Calculated properties

According to r2SCAN on HSE06 geometries, an oxygen–tellurium defect pair (O$_\text{As}$–Te$_\text{As}$) in GaAs (charge +1, spin 1/2, about C1 symmetry, nucleus: Ga with 4 As at 2.45 Å, 4.05 Å from the atom with the most spin, the lower in isotropic coupling's size of 2 such) (remark: this charge is never the stable one; the isotropic part lacks core polarization; in a test radical the isotropic part was over 25% off the all-electron value) has an isotropic ⁶⁹Ga hyperfine coupling a of 121 MHz and an axial ⁶⁹Ga hyperfine coupling b (A∥ = a + 2b) of 5.78 MHz. According to r2SCAN, an O atom (bonded to 1 In and 3 Zn at 1.92 to 2.37 Å) in amorphous In-Ga-Zn oxide (In:Ga:Zn = 2:1:3) (defect-free, quenched sample 7) (remark: such values missed their lab check; a learned potential made the glass) has a quadrupole coupling C_Q of ¹⁷O of 3.74 MHz and a field-gradient asymmetry η of 0.37. According to r2SCAN+rVV10//rev-vdW-DF2, HCOOH* → CHOH* + O* on Ru(0001) with 1.3 chd per nm² (1.59 nm² cell, chd: 1,3-cyclohexadiene) (remark: the same calculation in rev-vdW-DF2 missed its lab check on clean surfaces' barriers; the search may have missed a lower arrangement of the layer) has an activation barrier from the adsorbed reactant of 0.68 eV. At the rev-vdW-DF2//r2SCAN+rVV10 level, the reaction O-H* + O-BCl2* → (O)2BCl* + HCl (later ligand exchange; following O-H* + BCl3 → O-BCl2* + HCl; the grafted B is bonded to two O of the surface) on hydroxylated monoclinic HfO$_2$(001) surface bearing 7.6 bridging OH per nm² (1.06 nm² surface cell) (remark: r2SCAN+rVV10 missed its lab check on barriers; a lower path may exist; the path ends above the lowest product, and the step's own rise may be far lower; the products lie above the transition state; the saddle covers only part of the step) shows an overall barrier (largest rise from any state to a later one, desorption included) of 1.56 eV. According to HSE06 on r2SCAN geometries, an O atom (bonded to 2 In and 2 Zn at 2.00 to 2.29 Å) in a-InZnO (In:Zn = 1:1) (no defects, quench #6) (remark: such values missed their lab check; a learned potential made the glass) has a quadrupole coupling C_Q of ¹⁷O of -3.04 MHz. At the harmonic transition-state theory on rev-vdW-DF2 level, the reaction SiH4* + F* → SiH3* + HF* on Si-terminated NbSi2(10-12) precovered with 16.3 F per nm² (1.53 nm² cell) (remark: this method missed its lab check on clean surfaces' barriers; the surface itself rearranges; it may split as it lands; the layer rearranges into a higher form than its reference, and a lower one may exist; the layer has a lower arrangement that the search missed; may include a further rebuilding of the surface; only an estimate, as no saddle converged) shows a log10 of the forward rate constant in s⁻¹ (200 °C, per site at unit coverages) of -16.1, a log10 of the forward rate constant in s⁻¹ (300 °C, per site at unit coverages) of -11.0 and a log10 of the forward rate constant in s⁻¹ (400 °C, per site at unit coverages) of -7.5. At the PBE0-D3(BJ)//ωB97X-D3(BJ) level, the gas-phase dissociative electron attachment e⁻ + Zr(tBu)(OMe)3 → Zr(tBu)(OMe)2 + OCH3⁻ (remark: not checked against measurements) shows a thermochemical threshold energy at 0 K of 3.47 eV. At the HSE06 level, Ge_Ga near the a-Al$_2$O$_3$/a-InGaZnO$_4$ interface (0.2 Å from interface 2 in a-InGaZnO$_4$, coordinated by 5 O) (remark: one site in one model; shallow levels aren't counted) shows a stable charge across the gap of amorphous InGaZnO4 of 1 e. According to r2SCAN ΔSCF on r2SCAN+rVV10 geometries, a W atom (bonded to 6 F, and to N of the surface) of intact adsorbed WF6 on bare GaN(10-10) (coverage 1.01 per nm²) (remark: not checked against measurements; partly dissociated, with a bond stretched by over 18%; less sure for a transition metal in a compound) has an initial-state part of the W 4f7/2 shift (relative to W bonded to 6 F in gaseous WF6) of -1.51 eV. According to r2SCAN+rVV10 on rescaled r2SCAN geometries, Ar at a vacancy trap site in Pt (Fm-3m, No. 225) (nearest neighbors of Ar: 12 Pt) (remark: not checked against measurements; run without spin, though r2SCAN would give the crystal moments; the small cell strains the interstitial, raising its energy) has a binding energy of interstitial Ar to the vacancy (positive if they attract, without zero-point energy) of 5.77 eV and a binding energy of interstitial Ar to the vacancy (positive if they attract, with zero-point energy from r2SCAN) of 5.76 eV. According to r2SCAN, Mg-doped rocksalt ZnS with 33.3% of the cation sites substituted (fully relaxed, single Zn$_{32}$Mg$_{16}$S$_{48}$ SQS) (remark: the same calculation in r2SCAN+rVV10 missed its lab check) has an energy relative to the wurtzite phase of 392.7 meV per formula unit. At the r2SCAN+rVV10 level, the reaction P(SiH3)3(g) → P(SiH3)2* + SiH3* (dissociative adsorption) at neighbouring atoms of two dimers in one row (bare Si and bare Si) on hydrogen-passivated (2×1) reconstruction of the silicon (001) surface, outside the reaction site (surface cell area 2.36 nm²) shows a length of the new P-Si bond in the product of 2.28 Å and a length of the new Si-Si bond in the product of 2.34 Å. At the B3LYP-D4/C-PCM level, the second transition structure in the reaction where the H$_2$F$_3$⁻ anion cleaves the Si–N bond of Si(NHSiH$_3$)$_2$(NH$_2$)–NHSiH$_3$ (a molecular model of silicon nitride) in water (3 further explicit waters, etchant at 1 mol/L, associative path; at this point: 2 H transfers) shows a Si-N distance (bond to the leaving group) of 1.742 Å and a magnitude of the imaginary frequency of 848 cm-1. According to ωB97M-V/SMD//B3LYP-D4, aqueous-phase Si–Si bond scission by water (aided by H$_3$PO$_4$) in the Si(SiH$_3$)$_2$F-SiH$_3$ cluster model of Si (associative pathway, 3 additional explicit waters, etchant concentration 1 mol/L) (remark: this method missed its lab check) has a gas-phase electronic part of the Gibbs energy barrier at 25 °C of 52.8 kJ/mol, a continuum solvation part of the Gibbs energy barrier at 25 °C of 9.1 kJ/mol, a zero-point part of the Gibbs energy barrier at 25 °C of -6.0 kJ/mol, a thermal enthalpy part of the Gibbs energy barrier at 25 °C of -0.9 kJ/mol and an entropic (-TΔS) part of the Gibbs energy barrier at 25 °C of 57.3 kJ/mol. According to r2SCAN+rVV10 with spin–orbit coupling, Nb on W's site beside O on Se's site in free-standing monolayer 2H-WSe2 (remark: a carrier spreads over the cell; such values missed their lab check) has a transition level above valence band (0/-1) of 0.34 eV, a transition level below conduction band (0/-1) of 1.07 eV and a transition level relative to the vacuum level (0/-1) of -4.74 eV. At the TASK on r2SCAN geometries level, MgZnO$_2$ (Pmc21) with 12.5% of the Mg sites occupied by In (2.6×10²¹ cm⁻³) (ordered alloy, periodic dopants in charge state q = 0, undoped lattice parameters from r2SCAN, w/o SOC) (remark: the same calculation in HSE06 missed its lab check; the mass is rough, as the band is strongly mixed) shows an optical effective mass of the electrons of 0.696 m_e and a unscreened plasma energy of 2.29 eV. At the harmonic transition-state theory on r2SCAN+rVV10//rev-vdW-DF2 level, the reaction SiH3Cl* → SiH2Cl* + H* on Si-terminated TaSi2(10-12) precovered with 15.7 F per nm² (1.53 nm² cell) (remark: the same calculation in rev-vdW-DF2 missed its lab check on clean surfaces' barriers; the surface itself rearranges; the layer rearranges into a lower form than its reference; an adsorbed state may be short-lived; it may split as it lands; the layer has a lower arrangement that the search missed; counts from the reactant's rearranged layer; the top may be too high, as its layer is in a higher form than the reactant's; the search may have missed a lower arrangement of the layer; may include a further rebuilding of the surface; the saddle is mainly another motion than the bond's breaking) shows a log10 of the forward rate constant in s⁻¹ (200 °C) of 0.4, a log10 of the forward rate constant in s⁻¹ (300 °C) of 2.1 and a log10 of the forward rate constant in s⁻¹ (400 °C) of 3.4. According to r2SCAN, an O atom (bonded to 4 In; 3.04 Å from the defect) at an O vacancy (charge +2; the missing O was bonded to 3 In; nearest metals In at 1.9 Å, In at 2.1 Å, In at 3.0 Å, In at 3.6 Å and In at 3.7 Å) in a-InZnO (In:Zn = 5:1) (remark: such values missed their lab check; a learned potential made the glass; includes a lasting rearrangement of the glass; the sign means little, as η is near 1) has a quadrupole coupling C_Q of ¹⁷O of -3.12 MHz and a field-gradient asymmetry η of 0.92. According to PBEsol, La-doped tetragonal (P42/nmc) HfO$_2$ with La on 12.5% of cation sites and compensating vacancies on 3.12% of O sites (0% biaxial strain relative to the polar phase's (111) plane, lowest-energy orientation for this phase, one Hf$_{28}$La$_4$O$_{62}$ SQS cell) (remark: the same calculation in r2SCAN+rVV10 missed its lab check; the tetragonal cell is distorted, and is tetragonal only on average; nearer to cubic than to tetragonal) has an energy relative to the polar Pca21 film of -16.7 meV per formula unit. At the TASK on r2SCAN+rVV10 geometries level, 2H-WSe$_2$:Cl (P63/mmc, [Cl] = 3.2×10²⁰ cm⁻³, 1% of Se sites) (bulk layered material, ordered neutral dopants, lattice constants fixed at pristine r2SCAN+rVV10 values, SOC neglected) (remark: the same calculation in HSE06 missed its lab check) shows a calculated change in the band gap (undoped host with as many electrons in jellium) of -0.003 eV, an optical effective mass (undoped host with as many electrons in jellium) of 0.573 m_e and a unscreened plasma energy (undoped host with as many electrons in jellium) of 0.881 eV. At the harmonic transition-state theory on r2SCAN+rVV10//rev-vdW-DF2 level, cyclo[CCH(O)CH$_2$CH$_2$CHCHCH$_2$CH$_2$]_ad + O_ad → cyclo[CCH(O)CH$_2$CH$_2$CCHCH$_2$CH$_2$]_ad + OH_ad on the (100) surface of Rh (remark: the same calculation in rev-vdW-DF2 missed its lab check on barriers) shows a log10 of the forward rate constant in s⁻¹ (200 °C, per site at unit coverages) of 1.6, a log10 of the forward rate constant in s⁻¹ (300 °C, per site at unit coverages) of 3.6, a log10 of the forward rate constant in s⁻¹ (400 °C, per site at unit coverages) of 5.0 and a log10 of the backward rate constant in s⁻¹ (300 °C, per site at unit coverages) of 0.8. At the LAK on r2SCAN geometries level, an In atom (neighbours O at 2.18, 2.19, 2.30, 2.37 and 2.45 Å; H at 1.72 Å; nearest metal Ga at 3.10 Å; 1.72 Å from the defect) at an O vacancy with one H 3.2 Å away (charge -1; as H on metal; the missing O was bonded to 2 In, 1 Ga and 1 Zn; the metals nearest to the vacant site are Ga at 1.5 Å, In at 1.9 Å, In at 2.1 Å, Ga at 3.7 Å and In at 3.8 Å) in amorphous multicomponent oxide with In, Ga and Zn cations in a mole ratio of 4:1:1 (remark: such values missed their lab check, which had only other elements; a learned potential made the glass; it may ionize in a larger cell; metals trap two of the electrons, and in HSE06 such forms are almost never as stable as charge +1; includes a lasting rearrangement of the glass) shows a quadrupole coupling C_Q of ¹¹⁵In of -401 MHz and a field-gradient asymmetry η of 0.41. At the r2SCAN molecular dynamics level, the recoil ejection of Si from the surface of clean β-Si$_3$N$_4$ (0001) surface after reconstruction (kick along the outward normal to the Si atom, which has 3 Si-N bonds to the surface and lies 0.66 Å below the highest atom, 1.50 nm² cell at 0 K, one trajectory after a recoil of 17.81 eV, the departing fragment being the kicked atoms with any ligands that hung on them, less any that have broken away) shows a rise of the departing fragment (at 4.96 fs) of 0.54 Å, a rise of the departing fragment (at 10.27 fs) of 1.07 Å, a rise of the departing fragment (at 14.92 fs) of 1.52 Å, a rise of the departing fragment (at 20.92 fs) of 2.05 Å, a rise of the departing fragment (at 27.77 fs) of 2.58 Å and a rise of the departing fragment (at 34.46 fs) of 3.01 Å. According to PBEsol ΔSCF on r2SCAN+rVV10 geometries, a surface O atom (bonded to H and 3 Zn; 1.7 Å below the adsorbate-free surface's top heavy atom) beside reacted HF (split into F (on Zn) and H (on O)) on wurtzite ZnO(10-10) face after fluorination to 11.9 F atoms per nm² (adsorption density 0.75 nm⁻²) (remark: its lab check passed, but had no case like this; the surface is metastable, as it has a lower form; other products may be lower) has a core-level O 1s binding energy (from the vacuum level of the adsorbate-free surface, calibrated to one measured line) of 539.44 eV and a core-level O 1s binding-energy shift (relative to the substrate's own line) of 2.25 eV.